Calculated properties

Calculations on B2 NiAl (Pm-3m) (+3.6% uniaxial strain along [001]) with DFT (PBEsol) yield a crystal density of 6.017 g/cm^3, an average nearest-neighbor distance ⟨dNN⟩ of 2.487 Å, a minimum distance from Al to its nearest neighbors of 2.487 Å, a distance from aluminum to the furthest atom in its first coordination sphere of 2.487 Å and an average lateral strain of -1.322 %. In experiments on unstrained NiAl (Pm-3m), the density is 5.86 g/cm³.

Calculations on TiMoSe4 (P-3m1) with PBE+D3(BJ) yield a crystal density of 6.273 g/cm^3, an average nearest-neighbor distance ⟨dNN⟩ of 2.539 Å, an a-axis length of 3.355 Å, a length of lattice vector c of 24.97 Å and an average Ti-site bond length (6 nearest neighbors) of 2.537 Å.

Calculations on rock-salt CdO with PBE+D3(BJ) yield a crystal density of 8.077 g/cm^3, an average nearest-neighbor distance ⟨dNN⟩ of 2.363 Å, an a-axis length of 4.727 Å and an average Cd-site bond length (2 nearest neighbors) of 2.363 Å. When CdO (Fm-3m) is measured, the density is 8.238 g/cm³ (cubic, 300 K, X-ray cell volume) and a = 4.71 Å (NaCl type).

Calculations on chalcopyrite CdSiAs2 (I-42d) with DFT (PBEsol) yield a crystal density of 5.072 g/cm^3, an average nearest-neighbor distance ⟨dNN⟩ of 2.434 Å, an a-axis length of 5.884 Å, a length of lattice vector c of 10.98 Å and an average Cd-site bond length (4 nearest neighbors) of 2.628 Å. As measured, CdSiAs2 (I-42d) has a density of 5.117 g/cm³ (chalcopyrite, X-ray) and a = 5.884, c = 10.882 Å (chalcopyrite, 298 K).